With PBEsol, we obtain for Li2TaNbO6 [Fm-3m] (at 10 GPa) (remark: doubtful) a conduction-band effective mass of 0.38 m_0.

Calculations on bronze-phase titanium dioxide ((001) biaxial strain, ε∥ = +3%, ε⊥ = 0) with GFN1-xTB (tight binding) (remark: doubtful) yield a conduction-band effective mass of 2.88 m_0. Measurements on unstrained TiO2 (anatase, I41/amd) find an electron mass of 1 m_e (single crystal).

Calculations on In₂Ga₄AlN₇ [Imm2, no. 44] with PBE yield a conduction-band effective mass of 0.13 m_0.

With PBEsol, we obtain for BaCdF₂Cl₂ [R3̄m, no. 166] a conduction-band effective mass of 0.64 m_0.

Calculations on In4Ga3AlN8 [Pm] (+3% shear strain between [001] and [010]) with PBE yield a conduction-band effective mass of 0.07 m_0.

With PBEsol, we obtain for TaNb2VO10 [Pm] (+2% uniaxial strain along [010], other dimensions held) a conduction-band effective mass of 1.89 m_0.

Calculations on Cd2ZnSe3 [Imm2] with PBE yield a conduction-band effective mass of 0.06 m_0.

With GFN1-xTB (tight binding), we obtain for Ti₃SiO₈ [C2/m, no. 12] (remark: doubtful) a conduction-band effective mass of 1.63 m_0.

With PBE+SOC, we obtain for GaAlAsSb [R3m, no. 160] a conduction-band effective mass of 0.10 m_0.

Calculations on cesium hexafluorogermanate [Fm3̄m, no. 225] with BLYP yield a conduction-band effective mass of 0.65 m_0.

Calculations on WSSe [P6̄m2, no. 187] (under biaxial strain of +1% in the (0001) plane) with PBE+D3(BJ) yield a conduction-band effective mass of 0.43 m_0.

Calculations on ordered MoS₁.₅Te₀.₅ [Pmn2₁, no. 31] with optB86b-vdW (remark: doubtful) yield a conduction-band effective mass of 0.52 m_0.